SnO2 (P42/mnm) doped on the O site at an atomic ratio Cl/(Cl + O) = 1.56% (8.6×10²⁰ cm⁻³), ordered neutral dopants, lattice constants fixed at pristine r2SCAN values, dopant site symmetry mm2, SOC neglected
functional: r2SCAN meta-GGA
remark: the same calculation in HSE06 missed its lab check; another form is close in energy, and other methods may prefer it
computed change in the gap between the host-like VBM and CBM on doping: 0.000 eV

monoclinic Ga2O3, Li(Ga), Wyckoff position 4i, 4-fold coordinated by O, average bond length 1.85 Å
functional: r²SCAN with HSE06 band edges + a polaron self-interaction correction
remark: a lower state may be missing
ZPL (e⁻ capture at q = -1): 1.99 eV
Franck-Condon shift d_FC for capture of an electron by a center of charge -1: 1.16 eV
average vibrational quantum for electron capture by a centre of charge -1: 58 meV
HR factor S, lower limit (e⁻ capture, charge state -1): 20.0
classical barrier for nonradiative electron capture in the -1 charge state: 0.15 eV
emission linewidth at 300 K for electron capture by the -1 charge state: 0.68 eV

amorphous indium zinc oxide with an atomic In:Zn ratio of 1:1, O atom (bonded to 2 In and 2 Zn at 2.04 to 2.10 Å), quenched sample no. 4, free of defects
functional: HSE06 on r²SCAN geometries
remark: such values missed their lab check; a learned potential made the glass; the sign means little, as η is near 1
¹⁷O quadrupolar coupling constant C_Q: 3.13 MHz

gas-phase dissociative electron attachment e⁻ + SnH3(NEt2) → SnH2(NEt2)⁻ + H
functional: r²SCAN-D4//ωB97X-D3(BJ)
remark: not checked against measurements
thermochemical reaction threshold ΔE(0 K): 1.04 eV

amorphous gallium zinc oxide with an atomic Ga:Zn ratio of 5:1, Ga atom (bonded to 5 O; 3.82 Å from the defect) at an O vacancy holding one H (charge +1; as H on metal; the missing O was bonded to 3 Ga; nearest metals Ga at 1.7 Å, Ga at 1.8 Å, Ga at 2.2 Å, Ga at 3.5 Å and Ga at 3.5 Å)
functional: HSE06 on r²SCAN geometries
remark: such values missed their lab check; a learned potential made the glass
C_Q(⁷¹Ga): 28.9 MHz

pair of neutral Cl and Sr atoms in vacuum, lowest state identified, atoms colliding head-on, vs. initial relative kinetic energy
functional: scalar-relativistic LDA
remark: not checked against measurements
minimum interatomic separation R_min in a collision at 1000 eV: 0.535 Å
minimum interatomic separation R_min in a collision at 3000 eV: 0.3613 Å

amorphous Al2O3 film surface with an areal OH density of 7.2/nm², Mo(CO)6 adsorbed on a full inhibitor layer of butylphosphonic acid (bound by BuPO3H2 + OH* → PC4H10O3* + H2O; 5.4 per nm²), less one molecule per cell,, surface cell area 1.11 nm², p = 10 Pa
functional: transition-state theory on ωB97M-V//r²SCAN+rVV10
remark: not checked against measurements; one patch of a glass that a learned potential made; the reference layer relaxed to a lower form; the slab has a lower form; with estimated vibrations
log10 of the equilibrium fractional coverage by the intact molecule at 250 °C, ignoring reactions: -6.5

solution reaction H2O + Si(OH)3(N(SiH3)2) → Si(OH)4 + SiH3(NHSiH3) (solvent: water), solutes in molecular (undissociated) form, 1 M in pure water, implicit solvation only
functional: PBE0-D3(BJ)/SMD//B3LYP-D4
remark: checked against only a few measurements
change in Gibbs energy on reaction at 25 °C: -37.3 kJ/mol

surface reaction CHCHC(CHC)CHC_ads → CCHC(CHC)CHC_ads + H_ads on single-crystal Co(0001)
functional: RPBE//rev-vdW-DF2
remark: not checked against measurements
energy change of the surface reaction, each species adsorbed on its own: 0.09 eV

gas-phase reaction GeMe3(NHiPr) → GeMe3(NH2) + propene
functional: CCSD(T)//PBE0-D3(BJ)
remark: not checked against measurements
H_TS − H_reactants at 298 K, single step: 269.2 kJ/mol

clean Ir(111), N atom (in C6H18N3Sn; bonded to 2 C and Sn, and to Ir of the surface; one of 2 alike) of reacted Sn(NMe2)4 (split into C6H18N3Sn (on Ir) and C2H6N (on Ir)), coverage 0.98 × 10¹⁴ cm⁻²
functional: r²SCAN+rVV10
remark: other products may be lower
bond length d(N-C): 1.47 Å
bond length d(N-Sn): 2.18 Å
bond length between adsorbate N and surface Ir: 2.19 Å
height h above the top non-H atom of the adsorbate-free slab: 2.3 Å

4H hexagonal Ag
functional: LAK
remark: not checked against measurements
resistivity–mean free path product for transport along a, constant-λ approximation: 8.48 ×10⁻¹⁶ Ω m²
ρ₀λ product along c (constant mean free path approximation): 8.79 ×10⁻¹⁶ Ω m²
directionally averaged resistivity–mean free path product, constant-λ approximation: 8.58 ×10⁻¹⁶ Ω m²

Al3Sc (Pm-3m), Mo on Al's site
functional: RPBE + defect scattering theory
remark: not checked against measurements
residual resistivity per atomic percent in the dilute limit: 29.2 μΩ cm per at.%

S vacancy near the interface of amorphous HfO2 on monolayer WS2, 1.5 Å into the monolayer WS2 from interface 1, total charge +2, reaction: H in the S vacancy + H on a nearby anion → the vacancy + H2
functional: r²SCAN+rVV10
remark: one path at one site in one model; more than one step, with one saddle converged; the products have a lower arrangement; only H's modes are counted; not checked against measurements
zero-point energy of the transition state minus that of the reactant state, with hydrogen: -0.106 eV
ZPE correction to the forward barrier (D): -0.075 eV
ΔZPE of the reverse barrier with hydrogen: -0.023 eV
change in reverse barrier height due to zero-point energy, D case: -0.016 eV
change in reaction energy due to zero-point energy, for hydrogen: -0.083 eV
ΔZPE of reaction for D: -0.059 eV

HF on Co/Si-terminated CoSi(100)
functional: r²SCAN+rVV10//rev-vdW-DF2
remark: the same calculation in rev-vdW-DF2 missed its lab check on binding energies; the slab's lower magnetic state isn't used
Gibbs adsorption energy within the harmonic approximation at 200 °C and 10 Pa: 0.56 eV
Gibbs adsorption energy within the harmonic approximation at 300 °C and 10 Pa: 0.75 eV
Gibbs adsorption energy within the harmonic approximation at 400 °C and 10 Pa: 0.94 eV

β-Si3N4, (V(Si) + V(N)) complex, q = -3, N site (3 × Si, 1.73 Å)
functional: r2SCAN meta-GGA
remark: the vacancy's electrons may be shared out unevenly
mean QTAIM charge q(N) of 2 atoms 3.1 Å from the centre of the defect: -2.31 e
mean QTAIM charge q(Si) of 2 atoms 3.3 Å from the centre of the defect: 3.07 e
mean QTAIM charge q(N) of 2 atoms 3.4 Å from the centre of the defect: -2.31 e
mean QTAIM charge q(Si) of 2 atoms 3.6 Å from the centre of the defect: 3.07 e
net Bader charge of one nitrogen atom located 3.6 Å from the centre of the defect: -2.31 e